Q: What does r²SCAN+rVV10 give for Bi substituting for Pb in rock-salt PbSe (space group Fm-3m) (1 in 16) (remark: doubtful: it includes the strain energy of another functional's geometry)?
A: The substitutional energy is 1.17 eV.

Q: What does SevenNet-0 (machine-learned potential) give for Au substituting for Pd in kotulskite (PdTe) (space group P63/mmc) (1 in 16)?
A: The substitutional energy is 0.81 eV.

Q: What does LAK give for Ti incorporated on the Re sublattice (Ti(Re)) in AlRe2 (space group I4/mmm, #139) (1 in 18) (remark: doubtful: it includes the strain energy of another functional's geometry)?
A: The substitutional energy is -0.12 eV.

Task: estimate the PBEsol result for Nb incorporated on the Zr sublattice (Nb(Zr)) in B1 zirconium(III) nitride (1 in 16).
Answer: substitutional energy 1.52 eV

Q: What does RPBE give for Hg incorporated on the In sublattice (Hg(In)) in AlGa2InO6 (space group R3, #146) (1 in 4) (remark: doubtful: it includes the strain energy of another functional's geometry)?
A: The substitutional energy is 3.98 eV.

Task: estimate the LDA result for Al incorporated on the Hf sublattice (Al(Hf)) in SnHfS4 (space group P-3m1, #164) (1 in 4) (remark: doubtful: it includes the strain energy of another functional's geometry).
Answer: substitutional energy 3.08 eV

Task: estimate the PBE+D3(BJ) result for Si incorporated on the Ga sublattice (Si(Ga)) (site 4 of 4) in Ga4TeSeS2 (space group P3m1, #156) (1 in 16) (remark: doubtful).
Answer: substitutional energy 1.43 eV

Q: What does LAK give for Mg incorporated on the Sb sublattice (Mg(Sb)) (site 1 of 2) in GeSb2S4 (space group R3m, #160) (1 in 8) (remark: doubtful: it includes the strain energy of another functional's geometry)?
A: The substitutional energy is -3.18 eV.

Q: What does PET-MAD-S 1.6 (machine-learned potential) give for Ca incorporated on the La sublattice (Ca(La)) in B1 lanthanum monophosphide (1 in 16)?
A: The substitutional energy is 1.33 eV.

Task: estimate the optB88-vdW result for Al incorporated on the Si sublattice (Al(Si)) (site 4 of 4) in SiGe (space group Pm, #6) (1 in 16) (remark: doubtful: it includes the strain energy of another functional's geometry).
Answer: substitutional energy 0.23 eV

Q: What does PET-OMat-S+D3(BJ) (machine-learned potential) give for Te incorporated on the S sublattice (Te(S)) (next to 3 Mo) in MoWS2Se2 (space group P3m1, #156) (1 in 8)?
A: The substitutional energy is 1.10 eV.

Q: What does r²SCAN+SOC give for Sc substituting for Ti in TiSi (space group Cmmm) (1 in 16) (remark: doubtful: it includes the strain energy of another functional's geometry)?
A: The substitutional energy is 0.30 eV.

Q: What does PBE+D3(BJ) give for Pb incorporated on the Ge sublattice (Pb(Ge)) in Si4Ge3C (space group P-43m, #215) (1 in 12) (remark: doubtful: it includes the strain energy of another functional's geometry)?
A: The substitutional energy is 1.63 eV.

Task: estimate the r2SCAN result for Bi substituting for Ti (site 1 of 3) in HfTi3O8 (space group Cm) (1 in 9).
Answer: substitutional energy 7.80 eV

Q: What does SCAN give for Mn incorporated on the Fe sublattice (Mn(Fe)) in FeLiP (space group P4/nmm, #129) (1 in 8) (remark: doubtful: it includes the strain energy of another functional's geometry)?
A: The substitutional energy is -0.61 eV.

Q: What does SevenNet-0 (machine-learned potential) give for Tl incorporated on the Cd sublattice (Tl(Cd)) in SnCdS3 (space group R-3, #148) (1 in 6)?
A: The substitutional energy is 0.73 eV.